First-principles data

ordered CuGa$_{0.5}$Al$_{0.5}$S$_{1.5}$Se$_{0.5}$ (space group P1) was studied in GGA-PBEsol (remark: doubtful), where its average electronic part of the relative permittivity equals 8.249 and its polarization-averaged long-wavelength refractive index equals 2.872. Within r²SCAN, TlSe-type KInS2 (space group I4/mcm) is found to have an electron effective mass m* of 0.31 mₑ. Within LDA+SOC, InNiCoMn (space group F$\bar{4}$3m) is found to have an average DOS within approximately ±0.2 eV of the Fermi level of 0.616 states/eV per atom, a maximum atom-resolved spin moment of 3.220 μ_B and a maximum on-site orbital magnetic moment (absolute value) of 0.059 μ_B. Within GGA-PBEsol, Cd$_3$BeSe$_2$Te$_2$ (space group Cmm2) is found to have a speed of sound (shear waves, polycrystal) of 1.830 km s⁻¹ and a Debye temperature Θ$_D$ from the average sound velocity of 201.9 K. SnZrO$_4$ (space group Cmmm) was studied in HSE, where its computed band gap equals 3.96 eV. Within GGA-PBEsol, Ca$_2$GeS$_3$ (space group P$\bar{3}$m1) is found to have a cell volume per atom of 21.5 Å³/atom. ordered SnS$_{1.75}$Se$_{0.25}$ (space group R3m) was studied in GGA-PBEsol (remark: doubtful), where its ε(0) equals 14.2. OsLaGe$_3$ (space group I4mm) was studied in vdW-DF3-opt1, where its average DOS within approximately ±0.2 eV of the Fermi level equals 0.382 states/eV per atom. HfTiNbN3 (space group I4mm) (at 3 GPa) was studied in r²SCAN, where its relative volume change equals -1.052 %. Within r²SCAN, CuMgSi (space group P4/nmm) (remark: without LO-TO splitting) is found to have a highest-frequency Γ mode without LO–TO splitting of 331 1/cm. Nb$_2$WTaC$_4$ (space group Pmm2) was studied in PET-OMat-S (machine-learned potential) (remark: without LO-TO splitting), where its highest-frequency Γ mode without LO–TO splitting equals 695 1/cm. ordered In$_{0.5}$Al$_{0.5}$P$_{0.5}$As$_{0.5}$ (space group P$\bar{4}$m2) was studied in r²SCAN, where its lattice constant a equals 4.086 Å, its lattice parameter c equals 11.59 Å, its D$_{calc}$ equals 4.251 g/cm3 and its mean distance to the closest neighbouring atom equals 2.464 Å. IrPbLiH$_6$ (space group F$\bar{4}$3m) was studied in LDA (remark: without LO-TO splitting), where its highest-frequency Γ mode without LO–TO splitting equals 1983 1/cm. Within r²SCAN, Au$_5$AgPt$_2$ (space group I4/mmm) is found to have an average DOS within approximately ±0.2 eV of the Fermi level of 0.379 states/eV per atom. BaNiPF (space group P4/nmm) (+1.6% biaxial strain in the (001) plane, other dimensions held) was studied in HSE, where its computed band gap equals 0.00 eV. Within GGA-PBEsol, Hf$_2$N$_2$Se (space group P6$_3$/mmc) is found to have a cell volume per atom of 14.6 Å³/atom.